Calculated properties

| Crystal | Symmetry | Theory | Calculated band gap [eV] |
|---|---|---|---|
| Pd<sub>3</sub>NbMg<sub>2</sub> | P4/mmm, #123 | LDA | 0.00 |
| Tl<sub>2</sub>Cu<sub>2</sub>STe<sub>3</sub> | C2, #5 | PBEsol | 0.00 |